Calculated properties

crystal; case; method; remark; result
amorphous HfO2 (6.7 OH per nm²) that has undergone O-H* + MoO2Br2 → O-MoO2Br* + HBr; reaction MoO2Br* + H2 → MoHO2* + HBr, surface cell area 1.19 nm², p = 10 Pa; transition-state theory on r2SCAN+rVV10; "not checked against measurements; one patch of a glass that a learned potential made"; "log10 of the rate constant of desorption of the gaseous product in s⁻¹ (250 °C) 11.3; log10 of the reaction probability per collision (250 °C) -14.2"
bare Cu(111); "reaction TiI4 → TiI3* + I* at a full inhibitor layer of butanethiol (bound by BuSH → C4H9S* + ½ H2; 6.1 per nm²), 1.48 nm² cell"; optB88-vdW//r2SCAN+rVV10; "not checked against measurements; a surface atom is drawn up, over an unknown barrier; from a constrained structure, not a true saddle; its electronic state is in doubt"; "transition-state energy (relative to the separated reactants) 2.02 eV; activation barrier (from the adsorbed state) 2.77 eV; shift of the transition-state energy by the inhibitor (inhibited less uninhibited surface, each at its best site) 4.06 eV"
clean TiN(100) surface; "reaction CCTBA → Co2(CO)5(C6H10)* + CO* (CCTBA = dicobalt hexacarbonyl tert-butylacetylene) at a full inhibitor layer of butanethiol (bound by BuSH → C4H9S* + ½ H2; 5.6 per nm²), less one molecule per cell,, simulation cell cross-section 1.78 nm²"; rev-vdW-DF2//r2SCAN+rVV10; "not checked against measurements; from a constrained structure, not a true saddle; its electronic state is in doubt; the reference layer relaxed to a lower form"; activation barrier (from the adsorbed state) 5.22 eV
disordered RuO2 layer on Ru(0001), with 3.8 OH per nm² (a model of ruthenium's native oxide), carrying the product of O-H* + MoO2Br2 → O-MoO2Br* + HBr; reaction MoO2Br* + H2 → MoHO2* + HBr, surface cell area 1.57 nm², p = 10 Pa; transition-state theory on optB88-vdW//r2SCAN+rVV10; "not checked against measurements; its electronic state is in doubt; one patch of a glass that a learned potential made"; "Arrhenius activation energy of the reaction from the adsorbed state (250 °C) 1.38 eV; log10 of the rate constant of the reaction from the adsorbed state in s⁻¹ (250 °C) -3.3; log10 of the reverse rate constant in s⁻¹ (250 °C) 9.6; Arrhenius activation energy of desorption of the gaseous product (250 °C) 0.29 eV; log10 of the rate constant of desorption of the gaseous product in s⁻¹ (250 °C) 12.3; log10 of the reaction probability per collision (250 °C) -15.8"
bare ruthenium(0001); "dimethylbis(methylcyclopentadienyl)hafnium adsorbed on a full inhibitor layer of butanethiol (bound by BuSH → C4H9S* + ½ H2; 5.7 per nm²), less one molecule per cell,, simulation cell cross-section 1.57 nm²"; r2SCAN+rVV10; not checked against measurements; molecular adsorption energy (negative if bound) -0.70 eV
bare molybdenum(110); "reaction MoCl5 → MoCl4* + Cl* at a full inhibitor layer of benzenethiol (bound by PhSH → C6H5S* + ½ H2; 2.0 per nm²), less one molecule per cell,, simulation cell cross-section 1.54 nm²"; rev-vdW-DF2//r2SCAN+rVV10; not checked against measurements; "transition-state energy (relative to the separated reactants) -6.38 eV; reaction energy (from the separated reactants to the adsorbed products) -6.60 eV"
bare W(110); "W(CO)6 adsorbed on a full inhibitor layer of aniline (bound by aniline → C6H6N* + ½ H2; 2.7 per nm²), less one molecule per cell,, 1.48 nm² cell"; r2SCAN+rVV10; not checked against measurements; molecular adsorption energy (negative if bound) -0.63 eV
amorphous SiO2 with 4.1 OH per nm²; "reaction [C8H17O3P]H* + HfCl4 → [C8H17O3P]HfCl3* + HCl at a full inhibitor layer of octylphosphonic acid (bound by OctPO3H2 + OH* → PC8H18O3* + H2O; 4.1 per nm²), 1.45 nm² cell, gas at 10 Pa"; transition-state theory on HSE06-D3(BJ)//r2SCAN+rVV10; "not checked against measurements; a higher saddle may lie on the way; from a constrained structure, not a true saddle; one patch of a glass that a learned potential made; the slab has a lower form; the top may be a constrained point on the way into the layer; with estimated vibrations"; "Arrhenius activation energy of the reaction from the adsorbed state (250 °C) 0.59 eV; log10 of the rate constant of the reaction from the adsorbed state in s⁻¹ (250 °C) 6.4; log10 of the reaction probability per collision (250 °C) -5.6"
amorphous MoO3 with 4.1 OH per nm² (a model of molybdenum's native oxide), carrying the product of O-H* + Ru(EtCp)(NC4H4) → O-Ru(EtCp)* + pyrrole; reaction Ru(EtCp)* + H2 → RuH* + EtCpH, surface cell area 1.46 nm², p = 10 Pa; transition-state theory on r2SCAN+rVV10; "not checked against measurements; from a constrained structure, not a true saddle; its electronic state is in doubt; one patch of a glass that a learned potential made; the precursor's own reaction is doubtful; with estimated vibrations"; "log10 of the net rate per site in s⁻¹, ignoring competing reactions (150 °C) -22.3; log10 of the net rate per site in s⁻¹, ignoring competing reactions (250 °C) -16.5; log10 of the net rate per site in s⁻¹, ignoring competing reactions (350 °C) -12.6; log10 of the net rate per site in s⁻¹, ignoring competing reactions (450 °C) -9.7"
bare Ge(100), with buckled dimers (p(2×2)); reaction Si2H6 → SiH2(SiH3)* + H*, 1.28 nm² cell; r2SCAN+rVV10; -; "Si-Ge distance at the transition state (a bond that the reaction forms) 2.73 Å; H-Ge distance at the transition state (a bond that the reaction forms) 1.81 Å; Si-H distance at the transition state (a bond that the reaction breaks) 1.75 Å; lower bound on the transition state's imaginary frequency 222 cm-1; zero-point correction to the transition-state energy (relative to the separated reactants) -0.06 eV"
hydroxylated m-ZrO2(-111) surface (bridging OH density 4.5 nm⁻²) with the adsorbed O-MoOF3* formed by O-H* + MoOF4 → O-MoOF3* + HF; H2 adsorbed, simulation cell cross-section 1.33 nm²; rev-vdW-DF2//r2SCAN+rVV10; "not checked against measurements; includes a rearrangement of the surface"; molecular adsorption energy (negative if bound) -0.09 eV